Calculated properties

| formula | symmetry | method | result |
|---|---|---|---|
| La2Zn7Ge | P-4m2 | r2SCAN meta-GGA | average atomic basin volume of lanthanum from Bader analysis 22.9 Å³; average atomic basin volume of zinc from Bader analysis 17.9 Å³; average atomic basin volume of germanium from Bader analysis 22.2 Å³ |
| TiNb3Sn2B2 | P3m1, No. 156 | r2SCAN meta-GGA | average atomic basin volume of titanium from Bader analysis 10.4 Å³; average atomic basin volume of niobium from Bader analysis 14.6 Å³; average atomic basin volume of tin from Bader analysis 24.9 Å³; average atomic basin volume of boron from Bader analysis 13.1 Å³ |
| MgZr3Ir4 | R-3m, No. 166 | r2SCAN meta-GGA | average atomic basin volume of magnesium from Bader analysis 5.4 Å³; average atomic basin volume of zirconium from Bader analysis 12.2 Å³; average atomic basin volume of iridium from Bader analysis 24.2 Å³ |
| La3Pt2Sn4 | C2/m, No. 12 | r2SCAN meta-GGA | average atomic basin volume of lanthanum from Bader analysis 23.8 Å³; average atomic basin volume of platinum from Bader analysis 29.7 Å³; average atomic basin volume of tin from Bader analysis 29.0 Å³ |
| LaYIr2Ga4 | Amm2, No. 38 | r2SCAN meta-GGA | average atomic basin volume of lanthanum from Bader analysis 20.9 Å³; average atomic basin volume of yttrium from Bader analysis 15.8 Å³; average atomic basin volume of iridium from Bader analysis 24.5 Å³; average atomic basin volume of gallium from Bader analysis 17.3 Å³ |
| Y6NiBi2 | P-62m, No. 189 | r2SCAN+rVV10 | average atomic basin volume of yttrium from Bader analysis 20.9 Å³; average atomic basin volume of nickel from Bader analysis 36.0 Å³; average atomic basin volume of bismuth from Bader analysis 43.8 Å³ |
| Nb3Cr3C | Fd-3m | r2SCAN meta-GGA | average atomic basin volume of niobium from Bader analysis 14.3 Å³; average atomic basin volume of chromium from Bader analysis 13.7 Å³; average atomic basin volume of carbon from Bader analysis 11.1 Å³ |
| CsC2N7O6 | P-1, No. 2 | r2SCAN meta-GGA | average atomic basin volume of cesium from Bader analysis 37.3 Å³; average atomic basin volume of carbon from Bader analysis 6.0 Å³; average atomic basin volume of nitrogen from Bader analysis 10.7 Å³; average atomic basin volume of oxygen from Bader analysis 17.0 Å³ |
| Rb4Hg3F10 | I4/mmm, No. 139 | r2SCAN meta-GGA | average atomic basin volume of rubidium from Bader analysis 27.1 Å³; average atomic basin volume of mercury from Bader analysis 17.4 Å³; average atomic basin volume of fluorine from Bader analysis 16.5 Å³ |
| ordered Zr0.5Ti1.5Rh3 | P21/m, No. 11 | r2SCAN meta-GGA | average atomic basin volume of zirconium from Bader analysis 13.1 Å³; average atomic basin volume of titanium from Bader analysis 9.1 Å³; average atomic basin volume of rhodium from Bader analysis 18.3 Å³ |
| Sc8Se3S4 | C2/m | r2SCAN meta-GGA | average atomic basin volume of scandium from Bader analysis 13.2 Å³; average atomic basin volume of selenium from Bader analysis 29.0 Å³; average atomic basin volume of sulfur from Bader analysis 25.8 Å³ |
| MgNiFe4O8 | C2/m, No. 12 | r2SCAN+U | average atomic basin volume of magnesium from Bader analysis 4.4 Å³; average atomic basin volume of nickel from Bader analysis 8.4 Å³; average atomic basin volume of iron from Bader analysis 8.4 Å³; average atomic basin volume of oxygen from Bader analysis 12.5 Å³ |